* pristine p(2×2)-reconstructed Ge(100) with buckled dimers, C atom (in CH3; bonded to 3 H, and to Ge of the surface) of the adsorbed product of the step AlMe2(OiPr) → AlMe(OiPr)* + Me*, coverage 0.78 per nm²: PBEsol ΔSCF on r2SCAN+rVV10 geometries (remark: its lab check passed, but had no case like this; the product may have lower forms) C 1s binding energy (referenced to the vacuum level of the adsorbate-free surface, calibrated to one measured line) 288.63 eV
* oxygen vacancy (V_O) in amorphous indium tungsten zinc oxide with In:W:Zn = 3:1:2, mean over sites: HSE06 (relaxed in HSE06) (remark: a learned potential made the glass; probably too shallow; leaves out levels buried in the valence band, so may be too shallow; some of its traps are shallow in r2SCAN, and may ionise in a larger cell) occupied KS defect level relative to the CBM, charge state 0 -1.77 eV
* aqueous conversion of [Bi(C4H3O6)(H2O)3] (roughly octahedral, singlet, ligand bound by 1 alcohol O and 2 carboxyl O, protonated at alcohol O) to [Bi(C4H3O6)(H2O)2] (square pyramidal, singlet, ligand bound by 1 alcohol O and 2 carboxyl O, protonated at alcohol O), balanced by liquid water; ligand, in any protonation state: L-tartrate: ωB97M-V/SMD//B3LYP-D4 with no outer waters (remark: not checked against measurements) standard ΔG at 25 °C -4.5 kJ mol⁻¹
* amorphous InGaZnO_x (In/Ga/Zn molar ratio 2/3/1), Ga atom (bonded to 4 O; 2.41 Å from the defect) at an O vacancy with one H 3.0 Å away (charge -1; as H on metal; the missing O was bonded to 2 Ga and 1 Zn; the metals nearest to the vacant site are Zn at 1.8 Å, In at 2.0 Å, In at 2.5 Å, Ga at 3.3 Å and Ga at 3.5 Å): r2SCAN (remark: such values missed their lab check; a learned potential made the glass; metals trap two of the electrons, and in HSE06 such forms are almost never as stable as charge +1; includes a lasting rearrangement of the glass) ⁷¹Ga quadrupole coupling C_Q (eQV_zz/h) -14.5 MHz, EFG tensor asymmetry 0.25
* the aqueous equilibrium [TeCl(OH)3(H2O)2] ⇌ [TeOCl(OH)2(H2O)]⁻ + H2O + H⁺: ωB97M-V/SMD//B3LYP-D4 with 12 explicit outer waters (remark: this method missed its lab check; the method's mean absolute error on like measurements is 1.6 log units) ionisation constant pKa at 25 °C 5.7, standard molar Gibbs energy of reaction at 25 °C 32.5 kJ mol⁻¹
* gas-phase oxidative addition Rh(MeCp) + CH4 → RhH(MeCp)(CH3): ωB97M-V//ωB97X-D3(BJ) (remark: this method missed its lab check on activation energies) enthalpy of the singlet transition state for step 2 of 2 relative to the separated reactants at 298 K 8.1 kJ mol⁻¹
* clean monoclinic ZrO2(-111) slab, C atom (bonded to 3 H and N; C-N 1.43 Å; one of 7 alike) of intact adsorbed Sn(NMe2)4, coverage 0.75 per nm²: HSE06 ΔSCF on r2SCAN+rVV10 geometries (remark: its lab check passed, but had no case like this) C 1s binding energy (referenced to the vacuum level of the adsorbate-free surface, calibrated to one measured line) 290.11 eV
* a-InZnO (In:Zn = 5:1), In atom (bonded to 6 O; 2.97 Å from the defect) at an O vacancy (charge +2; the missing O was bonded to 4 In; nearest metals In at 2.0 Å, In at 2.5 Å, In at 2.9 Å, In at 3.0 Å and Zn at 3.2 Å): r2SCAN (remark: not checked against measurements; a learned potential made the glass; includes a lasting rearrangement of the glass; without the cell's charged background, about 0.2 eV higher per unit of positive charge; with the core hole its sign may differ) initial-state ΔBE(In 1s) vs. the In mean in the defect-free film 0.29 eV, ΔEB(In 1s, initial state) with respect to the same site in the defect-free cell -0.19 eV
* MgO (Fm-3m), S_O, charge +3, spin 1/2, about C1 symmetry, nucleus: O with 6 Mg at 2.12 to 2.28 Å, 2.51 Å from the atom with the most spin: HSE06 (remark: this charge is never the stable one) Np↑ − Np↓ in the atom's PAW sphere 0.311 electrons
* bare Al(111) surface, Ta atom (bonded to 5 Cl, and to 4 Al of the surface) of intact adsorbed TaCl5, coverage 0.91 per nm²: PBEsol ΔSCF on r2SCAN+rVV10 geometries (remark: its lab check passed, but had no case like this; its calibration, in a metal, may not carry over; less sure for a transition metal in a compound) Ta 4f7/2 core-level binding energy relative to EF (calibrated against one experimental peak) 23.72 eV
* cubic La2O3 (Ia-3), interstitial Cu: HSE06 (remark: a lower state may be missing; the carriers may be the host's own; a charge may not be stable; a further charge may be stable; this method missed its lab check) lowest charge state that is stable -1 e
* β-Ga2O3 (C2/m), Li on Ga's site, charge -2, at a 6-fold site of Ga, Cs symmetry: RPBE at r2SCAN's lattice mean Li–O distance (defect Li to 3 O neighbours) 2.000 Å
* reaction Mo(PhMe)2* → Mo(cyclo[C(CH2)CHCHCHCHCH])(PhMe)* + H* on Mo(110) precovered with 1.1 PhMe per nm², 1.75 nm² cell: harmonic transition-state theory on rev-vdW-DF2 (remark: this method missed its lab check on clean surfaces' barriers; the barrier may be far too high, as the path may not begin at the reactant's lowest pose; any barrier to entering the layer is left out; may be too fast, as any rise to the separated fragments isn't counted) log10 of the reactive uptake coefficient at 300 °C, excluding site blocking by the layer 0.0
* baddeleyite-type HfO2, W_Hf-V_O pair, on the O site with 3 Hf neighbours at a mean 2.08 Å, net spin 2 μB at charge 0 and 3 μB at charge -1, in a metastable form at charge 0: HSE06 + one-dimensional multiphonon theory (remark: such values missed their lab check badly, and real capture can be far faster) direct multiphonon electron capture cross-section at room temperature, charge state 0 6.2e-15 cm², direct multiphonon electron capture cross-section at 150 K, charge state 0 7.2e-15 cm², direct multiphonon electron capture cross-section at 450 K, charge state 0 5.9e-15 cm², Cn (300 K, direct multiphonon capture, defect charge q = 0 before capture) 5.8e-08 cm³/s, activation energy of the electron capture cross-section near 300 K, charge state 0 0.00 eV
* sapphire (Al2O3), La_Al-Cu_i pair, charge +3, spin 1, about C1 symmetry, nucleus: Cu with 6 O at 1.87 to 1.93 Å and 1 Al at 2.27 Å, part of the defect and with the most spin: r2SCAN on HSE06 geometries (remark: transition-metal guests' couplings missed their lab check; the orbital term is left out, and may be large) axial hyperfine parameter b of copper-63 (A∥ = a_iso + 2b) -8.87 MHz
* t-Hf0.5Zr0.5O2:Ba (P42/nmc) with 6.25% Ba on the cation sublattice and 3.12% charge-compensating V_O on the O sublattice, clamped to the polar phase's (111) plane at +2% biaxial strain, in its own lowest orientation, one quasi-random Hf15Zr15Ba2O62 cell: r2SCAN+rVV10 (remark: this method missed its lab check; the polar phase is strongly distorted; the tetragonal cell is distorted, and is tetragonal only on average) ΔE relative to the polar Pca2_1 film 13.0 meV per formula unit
* amorphous In-Ga-Zn oxide (In:Ga:Zn = 1:4:1), In atom (bonded to 6 O; 2.80 Å from the defect) at interstitial H (charge -1; as a hydroxyl; nearest metals Ga at 2.3 Å, Zn at 2.6 Å, Ga at 2.6 Å, In at 2.8 Å and Zn at 2.9 Å): HSE06 on r2SCAN geometries (remark: such values missed their lab check, which had only other elements; a learned potential made the glass; metals trap two of the electrons, and in HSE06 such forms are almost never as stable as charge +1; includes a lasting rearrangement of the glass) ¹¹⁵In quadrupolar coupling constant C_Q -209 MHz
* GeO2 on Ge(111), O atom (bonded to 2 Ge at 1.73 to 1.79 Å with an angle of 136°; 3.6 Å from the defect's centre; 0.5 Å into the amorphous GeO2 from the interface) at a Ge dangling bond (backed by three Ge) (charge 0; spin moment 1 μB; 1.0 Å into the Ge from the interface) in a stack: HSE06 ΔSCF (remark: atoms' shifts narrowly missed their lab check; one small model of the interface; the mean of any spin-split line) change in the same atom's O 1s binding energy on introducing the defect -0.01 eV
* CrF3(01-12) at its fivefold site, reaction Cr* + 3 F* + 3 HCl(g) → Cr vacancy + CrCl3(g) + 3 HF(g) at a top Cr atom (originally bonded to 5 F), 1.27 nm² cell: r2SCAN+rVV10 (remark: this method missed its lab check on which materials etch; includes a rearrangement of the surface) ΔE_rxn per atom removed (overall reaction) 5.92 eV
* periodic anatase TiO2/ZrO2 (001) heterostructure, 2 and 1 cation planes in turn, stress-free, space group C2/c, the ideal anatase cell's axes a ≤ b: PBEsol on r2SCAN+rVV10 geometries (remark: not checked against measurements) average Born effective charge of O along the a axis -2.93 e, average Born effective charge of O along the b axis -2.93 e, average dynamical effective charge of oxygen in the c direction -2.69 e
* the gas-phase ligand exchange WBr5 + BCl3 → WBr4Cl + BBrCl2: ωB97X-D3(BJ) new W–Cl bond length in the first product 2.21 Å, Mayer bond order between the newly bonded W and Cl atoms in the first product 1.25, Hirshfeld charge of W in the first product 0.41 e, B-Br bond length in the second product (bond formed by the reaction) 1.90 Å, MBO of the newly formed B–Br bond in product 2 1.34, Hirshfeld charge on B in the second product 0.14 e
* VSi2 (P6222), free-standing 1.07 nm thick (10-11) film, 23 atomic layers, both faces Si-terminated and cut 0.60 Å above the next Si layer, 300 K, current along [11-2-3]: RPBE on rescaled r2SCAN geometries (remark: not checked against measurements; functionals differ widely on its moments) ballistic conductance per unit width at E − EF = -0.2 eV 3.42 G₀/nm, ballistic conductance per unit width at E − EF = -0.1 eV 3.91 G₀/nm, ballistic conductance per unit width at E − EF = +0.1 eV 2.44 G₀/nm, ballistic conductance per unit width at E − EF = +0.2 eV 3.84 G₀/nm
* hexagonal GaN, technetium substituting for gallium, charge +1, spin 1/2, about Cs symmetry, nucleus: Ga with 4 N at 1.93 to 1.98 Å, 3.15 Å from the atom with the most spin, mean of 4 alike: PBEsol on HSE06 geometries ⁶⁹Ga nuclear quadrupole coupling eQV_zz/h 14.4 MHz, Voronoi atomic spin population ρ 0.004 electrons
* zircon-type HfSiO4, Mn_Hf, charge 0, spin 3/2, about C2v symmetry, nucleus: O with 1 Si at 1.64 Å, 1 Mn at 1.91 Å and 1 Hf at 2.19 Å, 1.91 Å from the atom with the most spin, mean of 2 alike: r2SCAN on HSE06 geometries (remark: in a test radical the isotropic part was over 25% off the all-electron value) Fermi contact hyperfine coupling a_iso of ¹⁷O 0.67 MHz, A_dip(¹⁷O) (A∥ = A_iso + 2A_dip) 3.79 MHz